Compound, System, Method, Remark, Result
adlayer of cod on Al/Cu-terminated θ-CuAl2(101), "1.41 nm² cell, cod: 1,5-cyclooctadiene", r2SCAN+rVV10//rev-vdW-DF2, not checked against measurements, mean adsorption energy per adsorbate (negative if bound) (0.7 per nm²) -0.77 eV; mean adsorption energy per adsorbate (negative if bound) (1.4 per nm²) -0.75 eV; mean adsorption energy per adsorbate (negative if bound) (2.1 per nm²) -0.82 eV; mean adsorption energy per adsorbate (negative if bound) (2.8 per nm²) -0.74 eV; mean adsorption energy per adsorbate (negative if bound) (3.6 per nm²) -0.58 eV
adlayer of CO on the Al termination of NiAl(100), supercell area of 1.0 nm², RPBE//rev-vdW-DF2, not checked against measurements, mean adsorption energy per adsorbate (negative if bound) (1.0 per nm²) -1.10 eV; mean adsorption energy per adsorbate (negative if bound) (3.0 per nm²) -0.98 eV; mean adsorption energy per adsorbate (negative if bound) (4.0 per nm²) -0.95 eV; mean adsorption energy per adsorbate (negative if bound) (5.0 per nm²) -0.76 eV; mean adsorption energy per adsorbate (negative if bound) (10.0 per nm²) -0.57 eV; mean adsorption energy per adsorbate (negative if bound) (12.1 per nm²) -0.45 eV
adlayer of dmbd on Al/Ru-terminated RuAl(110), "1.01 nm² cell, dmbd: 2,3-dimethylbutadiene", optB88-vdW//rev-vdW-DF2, "not checked against measurements; at best metastable in rev-vdW-DF2; a forced packing, past saturation", mean adsorption energy per adsorbate (negative if bound) (4.9 per nm²) 0.15 eV
an adlayer of MoO2 on Mo(321), 1.11 nm² cell, optB88-vdW//rev-vdW-DF2, not checked against measurements, mean adsorption energy per adsorbate (negative if bound) (0.9 per nm²) -7.57 eV; mean adsorption energy per adsorbate (negative if bound) (2.7 per nm²) -7.75 eV; mean adsorption energy per adsorbate (negative if bound) (3.6 per nm²) -7.64 eV; mean adsorption energy per adsorbate (negative if bound) (4.5 per nm²) -7.48 eV; mean adsorption energy per adsorbate (negative if bound) (5.4 per nm²) -7.35 eV; mean adsorption energy per adsorbate (negative if bound) (8.1 per nm²) -6.55 eV
an adlayer of AlF on Al-terminated Ni2Al3(10-11), 1.21 nm² cell, RPBE//rev-vdW-DF2, not checked against measurements, mean adsorption energy per adsorbate (negative if bound) (0.8 per nm²) -1.98 eV; mean adsorption energy per adsorbate (negative if bound) (8.3 per nm²) -1.70 eV; mean adsorption energy per adsorbate (negative if bound) (10.8 per nm²) -1.60 eV; mean adsorption energy per adsorbate (negative if bound) (11.6 per nm²) -1.55 eV; mean adsorption energy per adsorbate (negative if bound) (12.4 per nm²) -1.47 eV
an adlayer of chd on Rh(100), "1.82 nm² cell, chd: 1,3-cyclohexadiene", r2SCAN+rVV10//rev-vdW-DF2, not checked against measurements, mean adsorption energy per adsorbate (negative if bound) (0.6 per nm²) -3.14 eV; mean adsorption energy per adsorbate (negative if bound) (1.7 per nm²) -3.02 eV; mean adsorption energy per adsorbate (negative if bound) (2.2 per nm²) -2.94 eV; mean adsorption energy per adsorbate (negative if bound) (2.8 per nm²) -2.86 eV
an adlayer of cod on Ir(100), "1.86 nm² cell, cod: 1,5-cyclooctadiene", r2SCAN+rVV10//rev-vdW-DF2, "not checked against measurements; at best metastable in rev-vdW-DF2; a forced packing, past saturation", mean adsorption energy per adsorbate (negative if bound) (4.8 per nm²) 0.28 eV